Calculated properties

formula	space group	method	field gradient Vzz (Li) [×10²¹ V/m²]	field gradient's asymmetry (Li)	quadrupole coupling size (Li) [MHz]	highest NQR line (Li) [MHz]	field gradient Vzz (Tl) [×10²¹ V/m²]	field gradient's asymmetry (Tl)
tetragonal TlLiSe2	I-42d	r2SCAN+rVV10	0.008	0.00	0.0080	0.004	0.40	0.00